Calculated properties

Hf0.5Zr0.5O2:Sr (Pca2₁, 3.12% cation-site substitution, 1.56% of O sites vacant for charge balance) ((001) film, -3% biaxial strain, Zr16Hf15SrO63 SQS cell, homogeneous polarization switching via Pbcm with O crossing the cation planes) was studied in DFT-r2SCAN (remark: not checked against measurements), where its switching barrier equals 119.1 meV per formula unit, its energy of the reversed state relative to the start, with the dopants left in place equals 0.7 meV per formula unit and its spontaneous polarization (half the charge switched along c) equals 63.8 μC/cm².
An O atom (bonded to 1 In, 1 Ga and 2 Zn; 3.94 Å from the defect) at interstitial H (charge +1; as a hydroxyl; nearest metals In at 2.6 Å, In at 2.6 Å, In at 2.7 Å, In at 2.7 Å and In at 2.8 Å) in amorphous In-Ga-Zn-O (In:Ga:Zn = 5:1:3) was studied in LAK on r2SCAN geometries (remark: such values missed their lab check; a learned potential made the glass), where its quadrupole coupling C_Q of ¹⁷O equals 2.61 MHz.
NH3 adsorbed on Rh(111) precovered with 2.5 Me-amd per nm² (1.57 nm² cell, Me-amd: N,N'-dimethylacetamidinate) was studied in r2SCAN+rVV10//rev-vdW-DF2 (remark: the same calculation in rev-vdW-DF2 missed its lab check on clean surfaces; the slab's lower magnetic state isn't used; the clean surface's cell may differ in width), where its change in adsorption energy from the clean surface (positive if weaker) equals 0.28 eV.
Within DD-PBE0 on HSE06 geometries, the F_O–C_O pair in sapphire (aluminum oxide) (charge 0, spin 1/2, about C1 symmetry, nucleus: O with 4 Al at 1.84 to 1.97 Å, 2.86 Å from the atom with the most spin) is found to have an isotropic ¹⁷O hyperfine coupling a of -13.4 MHz, an axial ¹⁷O hyperfine coupling b (A∥ = a + 2b) of -3.25 MHz, a quadrupole coupling eQVzz/h of ¹⁷O of 2.41 MHz and a net spin on the atom (in its Voronoi cell) of 0.020 electrons.
Within r2SCAN on r2SCAN+rVV10 geometries, intact adsorbed Hf(NMe2)4 on bare (111)-oriented platinum surface (θ = 0.94 nm⁻²) is found to have a work function with the adsorbate of 4.02 eV.
Within PBE0-D3(BJ) on r2SCAN+rVV10 geometries, one Ne atom in non-crystalline ZrSiO4 (at one cell's bottleneck, in a ring of 5 Zr, 4 Si and 9 O atoms, centred 2.06 Å from the nearest atom of the undisturbed glass, closest contact Ne to O 2.34 Å) (remark: not checked against measurements; a learned potential made the glass) is found to have a barrier to permeation (highest point of the easiest path through the glass, relative to the free gas) of 0.90 eV and a barrier to diffusion (highest point of the easiest path through the glass, relative to the lowest site) of 0.82 eV.
an adlayer of atomic Cl on Al/Cu-terminated η2-CuAl(001) (axes b < c < a) (simulation cell of 1.23 nm² in the surface plane) was studied in r2SCAN+rVV10//rev-vdW-DF2 (remark: not checked against measurements), where its mean formation energy per adsorbate (0.8 per nm², against Cl2(g)) equals -2.80 eV, its mean formation energy per adsorbate (4.1 per nm², against Cl2(g)) equals -2.64 eV and its mean formation energy per adsorbate (5.7 per nm², against Cl2(g)) equals -2.51 eV.
The point defect Fe_Si in 3C-silicon carbide (F-43m) (N↑ − N↓ equivalent to 2 μB at q = +2 and 1 μB at q = +1) was studied in HISS (remark: the spin is unsure; such values missed their lab check), where its vertical emission energy if radiative (electron capture at charge +2) equals 2.39 eV and its vertical photoionization energy (hole release from charge +2) equals 0.37 eV.
Within r2SCAN+rVV10 with PBEsol's Born charges and ε∞, CaO in the rock-salt structure with Be occupying 8 of the 16 Ca sites in the cell (single stress-free SQS, space group P1, pseudocubic axes a ≤ b ≤ c, single-domain response at 0 K and constant strain) (remark: this method missed its lab check; the rock-salt cell is probably only metastable; the rock-salt cell is partly reconstructed) is found to have a lowest principal static permittivity of 8.46, a middle principal static permittivity of 10.2 and a highest principal static permittivity of 11.6.
Interstitial Au diffusion in indium(III) phosphide (path: the lowest for long-range travel, charge +1) was studied in DFT-r2SCAN (remark: a rival form or path lies close; this method missed its lab check), where its migration volume (positive if pressure raises the barrier) equals -1.9 Å³, its slope of the migration barrier with tensile biaxial strain in the (001) plane (minimum over orientations) equals -1 meV/%, its slope of the migration barrier with tensile biaxial strain in the (001) plane (maximum over orientations) equals 12 meV/%, its slope of the migration barrier with tensile strain under uniaxial stress along [110] (minimum over orientations) equals -21 meV/% and its slope of the migration barrier with tensile strain under uniaxial stress along [110] (maximum over orientations) equals 20 meV/%.
A Xe atom (no bond to the surface) of reacted XeF2 (split into Xe (with no bond to the surface) and 2 × F (on Si)) on clean, dimerized Si0.5Ge0.5(100) with p(2x2) dimer buckling (θ = 0.82 nm⁻²) was studied in r2SCAN ΔSCF on r2SCAN+rVV10 geometries (remark: not checked against measurements; one random arrangement of the alloy; other products may be lower), where its core-level Xe 3d5/2 binding-energy shift (relative to Xe bonded to 2 F in gaseous XeF2) equals -4.35 eV, its initial-state part of the Xe 3d5/2 shift (relative to Xe bonded to 2 F in gaseous XeF2) equals -2.66 eV and its final-state (screening) part of the Xe 3d5/2 shift (relative to Xe bonded to 2 F in gaseous XeF2) equals -1.69 eV.
Ni₁ on bare wurtzite ZnO(10-10) was studied in r2SCAN+rVV10, where its distance to the nearest O atom (at the easiest hop's saddle) equals 1.92 Å, its height above the clean surface's outermost atom (at the easiest hop's saddle) equals 1.28 Å, its Bader charge (at the easiest hop's saddle) equals 0.39 e and its magnitude of its Hirshfeld spin moment (at the easiest hop's saddle) equals 1.69 μB.
The band of the antisymmetric C-H stretch of CH3 bonded to N (the higher in wavenumber of 2 such; 9 modes per cell) at the reacting site after the step Ti(NMe2)4 → Ti(NMe2)3* + NMe2* on ruthenium(0001) carrying a quarter monolayer of oxygen in hcp hollows, (2×2) (lateral cell size 1.0 nm²) was studied in rev-vdW-DF2 (remark: such values missed their lab check in r2SCAN+rVV10; the product may have lower forms), where its harmonic wavenumber (intensity-weighted mean) equals 2944 cm-1.
Within rev-vdW-DF2, dissociation of adsorbed MoI3 into MoI2* and I* on Si-terminated Mo5Si3(110) (remark: close to its periodic image, so may depend on the cell's size; the barrier may be too low, as DFT didn't follow the whole path) is found to have a Mo-I distance in the transition state (breaking bond) of 4.11 Å, a magnitude of the transition state's imaginary frequency (rigid slab) of 9 cm-1, a net Bader charge on the adsorbate in the transition state of -0.75 e and a zero-point correction to the forward barrier of 0.00 eV.
A C atom (bonded to 2 H, C and Si) of intact adsorbed Si(nPr)Cl3 on hydroxylated anatase TiO2(001) surface (4.7 terminal OH/nm²) (θ = 0.78 nm⁻²) was studied in PBEsol ΔSCF on r2SCAN+rVV10 geometries (remark: its lab check passed, but had no case like this; the real surface's full reconstruction is left out), where its core-level C 1s binding energy (from the vacuum level of the adsorbate-free surface, calibrated to one measured line) equals 289.51 eV.
Ir self-diffusion along the Σ5 (210)[001] symmetric tilt boundary in fcc Ir was studied in RPBE (remark: the same calculation in r2SCAN missed its lab check), where its formation energy of the Ir vacancy equals 1.25 eV and its formation energy of the Ir self-interstitial equals 1.80 eV.
Within DFT (LDA), Al,Ta-codoped polar orthorhombic Hf0.5Zr0.5O2 (Pca2₁) with 6.25% Al and 6.25% Ta on the cation sites ((001)-oriented film at -2% epitaxial strain, biaxial, one Hf14Zr14Al2Ta2O64 special quasirandom structure, uniform switching through the t-phase) (remark: not checked against measurements; the tetragonal structure is distorted) is found to have a switching barrier of 58.9 meV per formula unit, an energy of the reversed state relative to the start, with the dopants left in place of 2.7 meV per formula unit and a spontaneous polarization (half the charge switched along c) of 59.0 μC/cm².
Within BEEF-vdW + harmonic transition-state theory on rescaled rev-vdW-DF2 geometries and vibrations, outward N migration at the mixed Si/Ti termination of C54-TiSi2(131) (axes a < b < c, 1.4 N atoms/nm², from the most stable site at most 2.15 Å below the surface to the most stable surface site) (remark: not checked against measurements; almost no barrier, so only a formal rate) is found to have a log10 of the rate constant in s⁻¹ (200 °C) of 13.0, a log10 of the rate constant in s⁻¹ (300 °C) of 13.1 and a log10 of the rate constant in s⁻¹ (400 °C) of 13.1.
Within DFT-HSE06, an O vacancy with one H inside, in amorphous InHfO (cation ratio In:Hf = 5:1) (site mean) (remark: a learned potential made the glass; not checked against measurements; leaves out levels buried in the valence band, so may be too shallow; some of its traps are shallow in r2SCAN, and may ionise in a larger cell) is found to have a filled Kohn-Sham defect level relative to the conduction band minimum (charge -1) of -0.71 eV.
The point defect Mn_Si in sinoite (disilicon dinitride oxide) (charge -1, spin 2, about C1 symmetry, nucleus: Si with 1 O at 1.64 Å and 3 N at 1.68 to 1.74 Å, 3.16 Å from the atom with the most spin) was studied in DFT-HSE06, where its net spin on the atom (in its Voronoi cell) equals 0.010 electrons, its net s spin on the atom (in its PAW sphere) equals 0.002 electrons, its net p spin on the atom (in its PAW sphere) equals 0.004 electrons and its net d spin on the atom (in its PAW sphere) equals 0.003 electrons.
Within B3LYP-D4/C-PCM, the first transition state in the aqueous cleavage of the B-O bond of B(OH)2-OSi(OH)3 (a cluster model of borosilicate glass) by water (6 further explicit waters, in pure water, associative path; at this point: B-O forms) is found to have a B-O distance (bond to the leaving group) of 1.398 Å, a magnitude of the imaginary frequency of 236 cm-1, a B-O distance (forming bond) of 2.009 Å and an angle between the forming bond and the bond to the leaving group of 101 degrees.
Within HSE06 on r2SCAN geometries, an O atom (bonded to 4 In; 3.96 Å from the defect) at an O vacancy (charge +2; the missing O was bonded to 2 In and 2 Zn; nearest metals Zn at 1.8 Å, In at 2.3 Å, In at 2.3 Å, Zn at 2.8 Å and Ga at 3.3 Å) in amorphous In-Ga-Zn-O (In:Ga:Zn = 1:1:2) (remark: such values missed their lab check; a learned potential made the glass) is found to have a quadrupole coupling C_Q of ¹⁷O of 1.12 MHz.
a single W adatom on the Mo_0.75Ge_0.25 top layer of Mo(110) was studied in DFT-PBEsol (remark: the same calculation in r2SCAN+rVV10 missed its lab check on metal adatoms; the added element's arrangement is assumed), where its adsorption energy from the free atom (negative if bound) equals -6.492 eV.
Within DD-PBE0, a single Cl-for-O substitution in an amorphous InGaZnO4 model obtained by cooling at 270 K ps⁻¹ (fourfold-coordinated O site, originally 1.83 Å from Ga, 2.02 Å from Zn, 2.14 and 2.21 Å from two In) (remark: a learned potential made the glass; not checked against measurements; one site in one model) is found to have a Fermi level, counted upwards from the conduction band minimum, at which the ion takes two electrons and parts into a neutral O vacancy and a distant ion (charge +1) of -0.73 eV.